First-principles data

hexagonal Dy$_5$Ge$_3$B (P6$_3$/mcm)
functional: DFT (r2SCAN)
mean interband ε″ (800–2500 nm): 24

tetragonal Al$_2$AuPt$_9$ (P4/mmm)
functional: DFT (r2SCAN)
mean interband ε″ (800–2500 nm): 46

tetragonal AgPd$_3$Sc$_4$ (P4/mmm)
functional: DFT (r2SCAN)
mean interband ε″ (800–2500 nm): 9.6

rhombohedral Ir$_4$MgSc$_3$ (R$\bar{3}$m)
functional: DFT (r2SCAN)
mean interband ε″ (800–2500 nm): 27

trigonal Ti$_3$HfC$_2$ (P$\bar{3}$m1)
functional: DFT (r2SCAN)
mean interband ε″ (800–2500 nm): 26

orthorhombic Rh$_4$BaNaP$_4$ (Cmmm)
functional: DFT (r2SCAN)
mean interband ε″ (800–2500 nm): 20

MoRu (Cmmm)
functional: DFT (r2SCAN)
mean interband ε″ (800–2500 nm): 46

orthorhombic InAg$_3$Zr (Cmcm)
functional: DFT (r2SCAN)
mean interband ε″ (800–2500 nm): 29

orthorhombic ZnAu$_2$Pd$_3$ (Cmmm)
functional: DFT (r2SCAN)
mean interband ε″ (800–2500 nm): 29

tetragonal Sn$_6$Rh$_4$Ba (I$\bar{4}$2m)
functional: DFT (r2SCAN)
mean interband ε″ (800–2500 nm): 15

tetragonal MnCrTa$_4$ (P4/mmm)
functional: DFT (r2SCAN)
mean interband ε″ (800–2500 nm): 29

VFe6Rh (P4/mmm)
functional: DFT (r2SCAN)
mean interband ε″ (800–2500 nm): 36

orthorhombic RuV$_2$ (Cmcm)
functional: DFT (r2SCAN)
mean interband ε″ (800–2500 nm): 47

tetragonal Cr$_2$SrP$_2$ (I4/mmm)
functional: DFT (r2SCAN)
mean interband ε″ (800–2500 nm): 16

orthorhombic Ga$_2$ZnIr$_2$NiZr$_3$ (Amm2)
functional: DFT (r2SCAN)
mean interband ε″ (800–2500 nm): 35

hexagonal Al$_3$PdHf$_2$ (P6$_3$/mmc)
functional: DFT (r2SCAN)
mean interband ε″ (800–2500 nm): 36

tetragonal Sn$_3$GaZn$_4$Ba$_2$ (P$\bar{4}$m2)
functional: DFT (r2SCAN)
mean interband ε″ (800–2500 nm): 22

hexagonal Ga$_3$Ba$_2$Si (P$\bar{6}$m2)
functional: DFT (r2SCAN)
mean interband ε″ (800–2500 nm): 15

orthorhombic Sn$_2$AlCaBa$_2$ (Ibam)
functional: DFT (r2SCAN)
mean interband ε″ (800–2500 nm): 13

Cr2FeNi (Pmmm)
functional: DFT (r2SCAN)
mean interband ε″ (800–2500 nm): 29

orthorhombic AgCaSi$_2$ (Cmcm)
functional: DFT (r2SCAN)
mean interband ε″ (800–2500 nm): 27

Sc3PdGa5 (P-62m)
functional: DFT (r2SCAN)
mean interband ε″ (800–2500 nm): 27

cubic Pb$_4$Cs$_3$Cl$_{12}$ (Im$\bar{3}$)
functional: r2SCAN+rVV10
mean interband ε″ (800–2500 nm): 0.10

tetragonal ZnRu$_5$V$_4$ (P4/mmm)
functional: DFT (r2SCAN)
mean interband ε″ (800–2500 nm): 41

orthorhombic Au$_2$Ag$_3$Pd$_3$ (Pmmm)
functional: DFT (r2SCAN)
mean interband ε″ (800–2500 nm): 20

cubic MgBa$_4$Sb$_3$O$_{12}$ (Im$\bar{3}$m)
functional: DFT (r2SCAN)
mean interband ε″ (800–2500 nm): 0.29

Sc2CrC3 (Pbam)
functional: DFT (r2SCAN)
mean interband ε″ (800–2500 nm): 27

orthorhombic BiGaLa$_4$N (Cmcm)
functional: r2SCAN+rVV10
mean interband ε″ (800–2500 nm): 22

orthorhombic Pt$_{10}$LaBa (Pmmm)
functional: DFT (r2SCAN)
mean interband ε″ (800–2500 nm): 43

hexagonal GaAgTi$_4$C$_2$ (P6$_3$/mmc)
functional: DFT (r2SCAN)
mean interband ε″ (800–2500 nm): 36

YScPt6 (P4/mmm)
functional: DFT (r2SCAN)
mean interband ε″ (800–2500 nm): 20

LaRh6Sn4 (P-6m2)
functional: DFT (r2SCAN)
mean interband ε″ (800–2500 nm): 35